Computed values

Compound, Space group, Case, Method, Remark, Result
TaSeS, Pm, -, rev-vdW-DF2, -, DOS near EF (about ±0.4 eV) 0.532 states/eV per atom
rhombohedral Hf2BiKO6, R3, -, r2SCAN, -, orientationally averaged effective hole mass (harmonic average) 3.204 m₀; median optical transition energy 7.491 eV
trigonal YGeTaO6, P312, -3% biaxial strain in the (0001) plane, mBJ, doubtful, orientationally averaged effective hole mass (harmonic average) 2.479 m₀
monoclinic Ga2In2Se3Te3, P2/m, -, r2SCAN+D3(BJ), -, DOS near EF (about ±0.2 eV) 0.320 states/eV per atom
tetragonal Fe5Si, P4/mmm, -, r2SCAN+rVV10, -, magnetization M 2.04 μ_B/atom
tetragonal Al2SSe2, I41md, -, rSCAN, -, CBM effective mass 0.41 m₀
trigonal Zn4SnMgO6, P3, -, r2SCAN, -, CBM effective mass 0.45 m₀
Cs2CdTe2, Ibam, -, r2SCAN, doubtful, orientationally averaged effective hole mass (harmonic average) 1.346 m₀
trigonal RhC6N6H3, P-31m, -2.4% biaxial strain in the (0001) plane, rVV10, doubtful, orientationally averaged effective hole mass (harmonic average) 2.966 m₀
trigonal GaVMoC, P-3m1, -, r2SCAN+rVV10, -, theoretical band-gap energy 0.00 eV
tetragonal Nb2Se, P4/nmm, -2% biaxial strain in the (001) plane, rVV10, -, "DOS near EF (about ±0.2 eV) 0.795 states/eV per atom; energy relative to the unstrained structure 15.27 meV/atom; average in-plane normal stress (+ tensile, − compressive) -5.878 GPa"
orthorhombic CSi5, C222, +1.5% biaxial strain in the (010) plane, HSE06, -, theoretical band-gap energy 0.58 eV